Crystal; Space group; Case; Theory; Remark; Result
diamond-cubic Ge; -; point defect Li_{i}, at the measured lattice, charge +1, Td symmetry, local vibrational mode: the only one, 3-fold degenerate; DFT (PBEsol); -; vibrational wavenumber in the harmonic approximation using a cell with 64 sites and a single k point 360 cm^-1
(0001) face of beta-Si3N4 carrying 6.0 NH2 sites and 6.0 NH sites per nm²; -; "band of the Si-N stretch of NH2 bonded to Hf and Si (mixed with the motion of the slab's own bonds; 5 modes per cell) at the reacting site before the step N-HfCl3* + N2H4 → N-HfCl2(NHNH2)* + HCl (earlier: HfCl4 binds at N-H and loses Cl as HCl), cell area 1.5 nm²"; r²SCAN+rVV10; such values missed their lab check in r2SCAN+rVV10; "mean harmonic wavenumber weighted by IR intensity 790 cm^-1; harmonic frequency of the deuterated isotopologue (D replacing H) 760 cm^-1"
amorphous SiO2 with 4.1 OH per nm²; -; "band of the bend of OH bonded to Si (mixed with the motion of the slab's own bonds; Si-O stretch of OH bonded to Si; the 2nd highest in wavenumber of 3 such; one mode per cell) at the reacting site before the step O-H* + SiMe3(NMe2) → O-SiMe2(NMe2)* + CH4, 1.5 nm² cell"; DFT (PBEsol); "such values missed their lab check in r2SCAN+rVV10; one small patch, and a learned potential made the glass; less sure, as it couples to atoms that were held"; ν̃_harm 853 cm^-1
bare h-La2O3(0001); -; band of the symmetric Mo-O stretch of O bonded to La and Mo (one mode per cell) at the reacting site after the step MoO2Cl2 → MoO2Cl* + Cl*, cell area 1.2 nm²; rev-vdW-DF2; "such values missed their lab check in r2SCAN+rVV10; the product may have lower forms"; ν̃_harm 849 cm^-1
otherwise H-covered Si(001)-2×1; -; "band of the rock of GeH3 bonded to Ge (mixed with the rock of GeH3 bonded to Si; 2 modes per cell) at the reacting site after the step Ge2H6(g) → GeH3* + GeH3* (at the two atoms of one dimer (bare Si and bare Ge)), 2.4 nm² cell"; r²SCAN+rVV10; the product may have lower forms; "mean harmonic wavenumber weighted by IR intensity 456 cm^-1; harmonic frequency of the deuterated isotopologue (D replacing H) 334 cm^-1"
wurtzite AlN; P63mc; B on Al's site next to Sc on Al's site, charge +1, Cs symmetry, local vibrational mode: the 2nd highest of 2; RPBE at r²SCAN's lattice; -; ν_harm 967 cm^-1
wurtzite GaN; No. 186; F_{i}–F_{i} center, charge -1, Cs symmetry, local vibrational mode: the 3rd highest of 4 found about its light atoms, shared by the defect's F and F, in a phonon gap; r2SCAN meta-GGA; its lab check passed, but had no case like this; ν_harm 426 cm^-1
bare Mo(110); -; band of the rock of CH3 bonded to O (2 modes per cell) at the reacting site before the step OMe* → O* + CH3* (earlier: OMe is adsorbed alone), 1.1 nm² cell; r²SCAN+rVV10; such values missed their lab check in r2SCAN+rVV10; "mean harmonic wavenumber weighted by IR intensity 1161 cm^-1; harmonic frequency of the deuterated isotopologue (D replacing H) 903 cm^-1"
alpha-quartz GeO2; No. 152; V_{O}–H_{i} center, charge -1, C2 symmetry, local vibrational mode: the highest of 4, mainly a stretch of O-H; RPBE at r²SCAN's lattice; the structure may be metastable in r2SCAN; ν_harm 3596 cm^-1
ferroelectric orthorhombic HfO2; -; H_{i}–H_{i} center, charge -2, C1 symmetry, local vibrational mode: the highest of 6; PBEsol at r²SCAN's lattice; -; vibrational wavenumber in the harmonic approximation using a cell with 96 sites and a single k point 1661 cm^-1
ZB InP; -; O_{P}–O_{P} center, charge 0, C2v symmetry, local vibrational mode: the 5th highest of 5, shared by the defect's O and O, in a phonon gap; r2SCAN meta-GGA; its lab check passed, but had no case like this; "ν_harm 205 cm^-1; harmonic vibrational wavenumber after ¹⁶O → ¹⁸O substitution of both defect O atoms 196 cm^-1"
molybdenite (MoS2); No. 194; F_{S}–N_{S} center, 2H polytype, at the measured lattice, charge -1, Cs symmetry, local vibrational mode: the highest of 5; RPBE; -; ν_harm 583 cm^-1
2H-WS2; No. 194; C_{S}–Mo_{W} center, 2H polytype, at the measured lattice, charge 0, Cs symmetry, local vibrational mode: the 3rd highest of 5, mainly a stretch of Mo-C; RPBE; -; ν_harm 615 cm^-1
pristine (0001) facet of alpha-Al2O3; -; "band of the antisymmetric Si-C stretch of CH3 bonded to Si (mixed with the rock of CH3 bonded to Si; 2 modes per cell) at the reacting site after the step SiMe3(NMe2) → SiMe3* + NMe2*, cell area 1.4 nm²"; rev-vdW-DF2; "such values missed their lab check in r2SCAN+rVV10; other bonds also changed, which the equation doesn't show; the product may have lower forms"; mean harmonic wavenumber weighted by IR intensity 666 cm^-1
uncovered (0001) face of ruthenium; -; band of the wag of CH2 bonded to C and three Ru (one mode per cell) at the reacting site after the step ZnEt2 → ZnEt* + Et*, cell area 1.0 nm²; r²SCAN+rVV10; "such values missed their lab check in r2SCAN+rVV10; the product may have lower forms"; "ν̃_harm 1384 cm^-1; harmonic frequency of the deuterated isotopologue (D replacing H) 1045 cm^-1"
adsorbate-free InAs(110); -; band of the In-Cl stretch of Cl bonded to In (one mode per cell) at the reacting site after the step HfCl4 → HfCl3* + Cl*, cell area 1.6 nm²; rev-vdW-DF2; the product may have lower forms; ν̃_harm 298 cm^-1
4H-SiC; P63mc; B on Si's site next to Mg on Si's site, 4H polytype, charge -2, C1 symmetry, local vibrational mode: the 3rd highest of 3, mostly of atoms other than the defect's B, in a phonon gap; PBEsol at r²SCAN's lattice; its lab check passed, but had no case like this; ν_harm 646 cm^-1
(0001) facet of hexagonal wurtzite ZnO hydroxylated to 5.6 bridging OH sites per nm²; -; "band of the bend of OH bonded to three Zn (the higher in wavenumber of 2 such; 4 modes per cell) at the reacting site before the step O-H* + HfCl4 → O-HfCl3* + HCl, cell area 1.1 nm²"; rev-vdW-DF2; "such values missed their lab check in r2SCAN+rVV10; the slab has an unscreened polarization field"; mean harmonic wavenumber weighted by IR intensity 582 cm^-1
bare Rh(111); -; "band of the bend of CH bonded to two C and Ru (mixed with the C-C stretch of CH bonded to two C and Ru; the 3rd highest in wavenumber of 6 such; 2 modes per cell) at the reacting site after the step RuCp2 → Ru(C5H5)* + C5H5*, 1.0 nm² cell"; DFT (PBEsol); "such values missed their lab check in r2SCAN+rVV10; the product may have lower forms"; mean harmonic wavenumber weighted by IR intensity 1033 cm^-1
HfZrO4; Pc; Si on Hf's site next to Ta on Hf's site, polar orthorhombic phase, Hf and Zr in alternate (001) planes, charge +1, C1 symmetry, local vibrational mode: the highest of 3, mainly a stretch of O-Si; HSE06 at r²SCAN's lattice; its lab check passed, but had no case like this; ν_harm 902 cm^-1